DFT results

crystal	system	method	result
the transition state of the gas-phase protolysis Sc(Me-amd)3 + N2H4 → Sc(Me-amd)2(NH2NH) + HMe-amd	singlet path; HMe-amd: N,N'-dimethylacetamidine, Me-amd: N,N'-dimethylacetamidinate	ωB97X-D3(BJ)	length of the forming H–N bond 1.30 Å; Mayer bond order of the forming H-N bond 0.44
post-reaction complex of the gas-phase protolysis Nb(N(CH3)2)5 + HCl → Nb(N(CH3)2)4Cl + HN(CH3)2	singlet state	ωB97X-D3(BJ)	r(H–N) for the bond made in the reaction 1.02 Å; H-N MBO (bond formed on reaction) 0.92
the product complex of the gas-phase protolysis Ti(N(CH3)2)4 + HI → Ti(N(CH3)2)3I + HN(CH3)2	singlet	ωB97X-D3(BJ)	r(H–N) for the bond made in the reaction 1.02 Å; H-N MBO (bond formed on reaction) 0.94
reactant complex of the gas-phase protolysis Mo((CH3)3CN)2(N(CH3)2)2 + CH3OH → Mo((CH3)3CN)2(N(CH3)2)(CH3O) + HN(CH3)2	singlet state	ωB97X-D3(BJ)	r(H–N) for the bond made in the reaction 2.00 Å; H-N MBO (bond formed on reaction) 0.03